When a (10-14)-oriented Nb4Re surface in R-3m, No. 166 is calculated with r2SCAN, the surface formation energy is 2.92 J m-2.
We ran LDA on a (100)-oriented BaAuSn3 surface in I4mm, No. 107 and found that its surface formation energy is 0.65 J m-2.
We ran r2SCAN+rVV10 on a (112)-oriented CaCdSe2 surface in P-4m2, No. 115 and found that its surface formation energy is 0.51 J m-2.
When a (101)-oriented Ti2NbSi surface in P42/n, No. 86 is calculated with r2SCAN, the surface formation energy is 2.33 J m-2.
When a (110)-oriented ZrCoGa2 surface in I4mm, No. 107 is calculated with r2SCAN, the surface formation energy is 1.71 J m-2.
We ran r2SCAN on a (010)-oriented Cu3SbS3 surface in P212121, No. 19 (remark: perhaps lowered by a distortion) and found that its surface formation energy is 0.36 J m-2.
When a (101)-oriented Cd2GeP4 surface in Pnma, No. 62 is calculated with r2SCAN, the surface formation energy is 0.61 J m-2.
We ran r2SCAN on a (211)-oriented Ce3S4 surface in I-43d, No. 220 and found that its surface formation energy is 0.72 J m-2.
When a (311)-oriented Sc6Rh7Al16 surface in Fm-3m, No. 225 is calculated with r2SCAN+rVV10, the surface formation energy is 2.00 J m-2.
When a (100)-oriented NaPd3S4 surface in Pm-3n, No. 223 is calculated with r2SCAN, the surface formation energy is 0.57 J m-2.
We ran r2SCAN on a (12-32)-oriented Sc2Cu17 surface in R-3m, No. 166 and found that its surface formation energy is 1.59 J m-2.
When the (201) surface of LiMn3O6 in Cm is calculated with r2SCAN (remark: may be polar), the surface formation energy is 0.90 J m-2.